Ge₂La₆S₁₄Ti [P3, #143] was studied in r2SCAN meta-GGA, where its shear elastic modulus equals 33.0 GPa, its Young's modulus (Y) equals 84.4 GPa, its Poisson coefficient equals 0.28, its density ρ equals 4.49 g/cm^3, its incompressibility K equals 63.6 GPa and its universal anisotropy index A^U equals 0.16.
CrS₆Ti₃ [P3̄1c, #163] was studied in r2SCAN meta-GGA, where its first-neighbor distance r(Ti–S) equals 2.41 Å and its first-neighbor distance r(Cr–S) equals 2.44 Å.
Br₈NpTlZn₂ [R3̄, #148] was studied in r²SCAN+rVV10, where its electron density-of-states effective mass equals 16 m0, its effective conduction band density of states (300 K) equals 1.7e+21 cm^-3, its energy offset of the next same-spin conduction band equals 0.10 eV, its ΔE from CBM to opposite-spin CBM equals 0.79 eV, its density-of-states mass md* for holes equals 14 m0 and its 300 K effective density of valence-band states NV equals 1.3e+21 cm^-3.
BO₂SeY [Cmc2₁, #36] was studied in r²SCAN with spin–orbit coupling, where its spin splitting ΔEVB equals 2 meV, its linear spin-splitting coefficient for holes equals 0.14 eV Å and its SOC-induced conduction-band spin splitting equals 0.00 meV.
Within r2SCAN meta-GGA, ZrNiIr [P63/mmc] is found to have an EFG Vzz (Zr) of 3.48 ×10²¹ V/m², an EFG asymmetry parameter η at the Zr site of 0.00, a magnitude of the Zr quadrupole coupling constant of 14.8 MHz, a highest nuclear quadrupole resonance frequency of zirconium of 4.44 MHz, an EFG Vzz (Ni) of 3.24 ×10²¹ V/m² and an EFG asymmetry parameter η at the Ni site of 0.00.
RaC₂O₄·H₂O [C2/m, #12] was studied in r2SCAN meta-GGA, where its electron density-of-states effective mass equals 2.6 m0, its effective conduction band density of states (300 K) equals 1.1e+20 cm^-3, its splitting between the lowest and second-lowest conduction bands equals 0.37 eV, its mh* equals 3.5 m0, its density-of-states mass md* for holes equals 8.6 m0 and its 300 K effective density of valence-band states NV equals 6.3e+20 cm^-3.
Within r2SCAN meta-GGA, AcRuTlH6 [P3m1] is found to have a computed bandgap of 2.05 eV.
CuRh₅Y₆ [Cmmm, #65] was studied in r2SCAN meta-GGA, where its N_4d(EF) of Y in states/(eV·Y atom) equals 0.43, its N_4d(EF) of Rh in states/(eV·Rh atom) equals 0.45 and its N_3d(EF) of Cu in states/(eV·Cu atom) equals 0.11.